First-principles data

- CaMgCu4 [F-43m, no. 216], (100) facet: r2SCAN meta-GGA surface energy 1.2 J/m2
- La2SnS [R-3m, no. 166], (10-14) facet: r2SCAN+rVV10 surface energy 0.7 J/m2
- Sr2O(O3) [Cm, no. 8], (10-1) facet: r2SCAN meta-GGA surface energy 0.4 J/m2
- Ti2MnC2H [P4/nmm], (110) surface: r2SCAN meta-GGA surface energy 1.6 J/m2
- cubic perovskite NaSbO3, (211) facet: r2SCAN meta-GGA surface energy 1.2 J/m2
- Ge2TcO6 [P-31m], (10-12) surface: r2SCAN meta-GGA (remark: may be polar) surface energy 1.6 J/m2
- Sr3Co2Ni4P6 [Immm, no. 71], (012) facet: r2SCAN meta-GGA surface energy 1.0 J/m2
- KAlSi [P4/nmm], (001) surface: r2SCAN meta-GGA surface energy 0.1 J/m2